## bare Cu(111) surface, ordered monolayer of the carboxylic acid C7HF5O2 (R-COOH → RCOO* + ½ H2, R = pentafluorophenyl), molecular coverage 2.6 nm⁻², 1 per periodic cell
rev-vdW-DF2 results
remark: this kind of calculation missed its lab check
monolayer thickness (from the uncoated surface's top atom to the molecules', not counting H): 6.8 Å